First-principles data

gas-phase dissociation Se(OH)(OMe) → Se(OMe) + OH by r²SCAN-D4//ωB97X-D3(BJ) (remark: not checked against measurements) → bond dissociation energy at 0 K 2.78 eV
Pt(CH$_3$)(CO)(a) → Pt(CH$_3$)(a) + CO(a) on the platinum (111) surface by rev-vdW-DF2 (remark: this method missed its lab check) → activation energy (E$_a$) relative to the adsorbed reactant state 0.35 eV
Ru(0001) with 6.0×10¹⁴ Cl/cm² on its terrace, etch step *RuOCl + *Cl → RuOCl2(g) (the Ru is an adatom, and takes Cl from the terrace), cell area 1.01 nm² by RPBE//r²SCAN+rVV10 (remark: not checked against measurements; its electronic state is in doubt; the open-shell product is less sure) → E$_{rxn}$ to the isolated products 2.14 eV, desorption energy of the gaseous reaction product 2.18 eV
HfZrO4 in Pc, Ga on Hf's site, polar orthorhombic phase, Hf and Zr in alternate (001) planes, charge -1 by DFT-r2SCAN (remark: such values missed their lab check) → initial-state O 1s BE shift vs. pristine bulk (one atom, 3.2 Å from defect center) -0.09 eV, initial-state O 1s BE shift vs. pristine bulk (one atom, 3.6 Å from defect center) -0.12 eV, initial-state O 1s BE shift vs. pristine bulk (one atom, 4.8 Å from defect center) -0.24 eV
gas-phase electron-impact dissociative ionization In(AsH$_3$) + e⁻ → In⁺ + AsH$_3$ + 2e⁻ by B2GP-PLYP-D3(BJ)//ωB97X-D3(BJ) (remark: not checked against measurements) → thermodynamic threshold energy at 0 K 5.85 eV
amorphous SiOCN with 11 at.% H (Si$_{40}$O$_{40}$N$_{18}$C$_{10}$H$_{14}$ model), reaction Si-N + HCl → Si-Cl + H-N of one molecule with one Si-N bond, at one 1.72 Å bond picked as typical, with the attacked Si bonded to 2 O and 2 N, and the leaving N to 3 Si at angles of 122° and 127° to the bond, in the product by r²SCAN+rVV10 (remark: the glass is a bond-switching model; the attacked bond doesn't fully break) → Bader effective charge of the Si being attacked 3.14 e, leaving N Bader charge -2.03 e, Bader charge on the Cl atom of the molecule -0.73 e, partial charge (Bader) on the transferred H 0.48 e
amorphous 1:4:1 indium-gallium-zinc oxide, O atom (bonded to 2 Ga and 1 Zn; 2.51 Å from the defect) at interstitial H (charge -1; as a hydroxyl; nearest metals Ga at 2.4 Å, In at 2.4 Å, Ga at 2.6 Å, Ga at 2.7 Å and Ga at 3.3 Å) by DFT-r2SCAN (remark: such values missed their lab check; a learned potential made the glass; metals trap two of the electrons, and in HSE06 such forms are almost never as stable as charge +1; includes a lasting rearrangement of the glass) → nuclear quadrupole coupling constant C_Q of ¹⁷O 5.04 MHz, quadrupolar asymmetry parameter η$_Q$ 0.80
unimolecular decomposition ClOF⁻ → O⁻ + ClF in vacuum by ωB97M-V//ωB97X-D3(BJ) (remark: not checked against measurements) → E$_{diss}$ at 0 K 3.18 eV
4H-silicon carbide in No. 186, F substituting for C, 4H polytype, charge state +1, point group Cs by PBEsol at r²SCAN's lattice → average F–Si bond length over 2 bonds to the defect F 1.809 angstrom
α-cristobalite SiO$_2$(101) with 4.9 Cl atoms per nm², etch step (*O)3SiCl + H2O(g) → (*O)3Si(OH) + HCl(g) (H2O replacing Cl), cell area 1.63 nm² by r²SCAN+rVV10 → ΔZPE of activation from the adsorbed state -0.04 eV, change in zero-point energy from the separated reactants to the transition state 0.02 eV, ZPE correction to E$_{ads}$ before reaction 0.06 eV, zero-point correction to ΔE$_r$, non-interacting reactants to non-interacting products -0.05 eV
single Cu atom on freestanding 1H-WS$_2$ monolayer with one S vacancy in the top S layer, at the saddle point for penetration through the sheet by r²SCAN+rVV10 → vertical displacement from the sheet midplane, upward positive -0.25 angstrom, net Bader charge of Cu 0.09 e, local magnetic moment on the Cu atom from Hirshfeld partitioning 0.14 μB, total spin magnetic moment 1 μB, minimum Cu–S distance 2.17 angstrom, minimum Cu–W distance 2.36 angstrom
SiBr$_2$Cl_ads → SiBrCl_ads + Br_ads on silicon-terminated TiSi$_2$(111) with the C54 structure by r²SCAN+rVV10//rev-vdW-DF2 (remark: not checked against measurements) → reaction energy with each species adsorbed separately -0.06 eV
Mo$_3$Al in No. 223, F at a vacancy trap on the Mo sublattice, F with 1 Al and 2 Mo neighbors, incl. vacancy formation, μ_F from HF with H$_2$ released, μ_Mo from pure Mo by RPBE on rescaled r²SCAN geometries (remark: not checked against measurements) → solution energy E$_{sol}$ excluding zero-point energy 4.27 eV, dissolution energy with r2SCAN zero-point correction 4.21 eV
Al(CH$_3$)$_2$Br(ads) → Al(CH$_3$)$_2$(ads) + Br(ads) on the Mo(321) surface by optB88-vdW//rev-vdW-DF2 (remark: this method puts whole depositions too far uphill) → reaction energy with each species adsorbed separately -0.67 eV
diamond cubic silicon, Ge-vacancy complex (Ge$_{Si}$–V$_{Si}$), charge +1, spin 1/2, about Cs symmetry, nucleus: Ge with 3 Si at 2.40 to 2.44 Å, part of the defect, 3.78 Å from the atom with the most spin by DD-PBE0 on HSE06 geometries (remark: sensitive to the k-mesh) → net spin within the atom's Voronoi cell 0.056 electrons
EtCpH adsorbed on Al/Co-terminated CoAl(110), EtCpH: 1-ethylcyclopentadiene by r²SCAN+rVV10//rev-vdW-DF2 (remark: the same calculation in rev-vdW-DF2 missed its lab check on binding energies; the slab's lower magnetic state isn't used) → adsorption free energy in the harmonic approximation at 200 °C and 10 Pa -0.93 eV, adsorption free energy in the harmonic approximation at 300 °C and 10 Pa -0.63 eV, adsorption free energy in the harmonic approximation at 400 °C and 10 Pa -0.32 eV
α-alumina in No. 167, C–C complex (C$_{O}$–C$_{O}$), q = +2 by DFT-r2SCAN (remark: such values missed their lab check) → initial-state O 1s BE shift vs. pristine bulk (one atom, 2.4 Å from defect center) 0.84 eV, O 1s BE shift vs. the defect-free crystal in the initial-state approximation (single atom 2.5 Å from the defect centre, 3rd highest in value of 3 environments at this distance) 0.67 eV, initial-state ΔE$_B$(O 1s) w.r.t. perfect crystal (one atom at r = 2.5 Å from defect center, 2nd highest value of 3 site types at this r) 0.97 eV, initial-state O 1s core-level binding-energy shift relative to the perfect crystal (single atom 2.5 Å from the defect center, highest value among 3 inequivalent sites at that distance) 1.14 eV, initial-state O 1s BE shift vs. pristine bulk (one atom, 3.0 Å from defect center) 1.41 eV, initial-state O 1s BE shift vs. pristine bulk (one atom, 3.2 Å from defect center) 1.04 eV
ZrSi2 in Cmcm, H trapped at a vacancy of Zr, H next to 1 Si and 1 Zr by r²SCAN+rVV10 on rescaled r²SCAN geometries (remark: not checked against measurements; it has a very soft mode at the vacancy, so its vibrations are rough) → trapping energy of interstitial hydrogen at the vacancy (positive if trapping is favourable, including r2SCAN zero-point energy) 0.50 eV
wurtzite GaN with Ca on 8.33% of the cation sites and Zr on 8.33% of the cation sites, (0001) film at -2% biaxial strain, one quasi-random Ga40Ca4Zr4N48 cell, single domain by r²SCAN+rVV10 (remark: this method missed its lab check) → effective d$_{33}$ of a film clamped by its substrate, along the film normal 2.24 pm/V
TiN/Al$_{0.67}$Sc$_{0.33}$N/TiN stack in short circuit ((0001)-oriented wurtzite film, Ti-terminated (111) electrodes), 8 cation planes thick, ordered alloy with zigzag chains of the rarer cation, rock-salt TiN strained to fit the film, abrupt single-domain model, with 1/3 N removed for each outermost cation at its top interface, polarized toward the top interface by r²SCAN+rVV10 (remark: not checked against measurements) → average out-of-plane polar cation–anion displacement in the bulk 0.50 angstrom
amorphous InGaZnO$_4$, In atom (neighbours O at 2.07, 2.11, 2.14, 2.17 and 2.20 Å; nearest metal Zn at 3.06 Å; 2.31 Å from the defect) at an O vacancy (charge +2; the missing O was bonded to 2 In, 1 Ga and 1 Zn; nearest metals In at 2.3 Å, Zn at 2.4 Å, In at 2.5 Å, Ga at 2.8 Å and Zn at 3.3 Å) by LAK on r²SCAN geometries (remark: such values missed their lab check, which had only other elements; a learned potential made the glass) → quadrupole coupling constant C_Q of ¹¹⁵In 154 MHz, quadrupolar asymmetry parameter η$_Q$ 0.14
rutile tin dioxide, Al–vacancy complex (Al$_{Sn}$–V$_{O}$), energetically preferred configuration in each charge state by DD-r²SCAN (remark: the supercell may bias an open shell's anisotropy; not checked against measurements) → linear strain dependence of the formation energy under in-plane biaxial tension on (001), defect charge +2, Fermi level pinned at the valence band edge 92 meV/%, minimum ∂E$_{form}$/∂ε over orientations, uniaxial tension along [100] with lateral relaxation, charge state +2, Fermi level at E$_v$ 16 meV/%, max ∂E$_{form}$/∂ε for [100] uniaxial stress, tension positive, maximum taken over orientations, charge state q = +2, ε$_F$ = VBM 20 meV/%
the gas-phase reaction BiMe2(NMe2) → BiMe2 + NMe2 by r²SCAN-D4//PBE0-D3(BJ) (remark: not checked against measurements) → bond-breaking enthalpy at 298 K 160.6 kJ mol⁻¹
gas-phase dissociative ionization e⁻ + La(vinyl)Cl2 → LaCl2 + C2H3⁺ + 2 e⁻ by r²SCAN-D4//ωB97X-D3(BJ) (remark: not checked against measurements) → thermodynamic threshold energy at 0 K 11.95 eV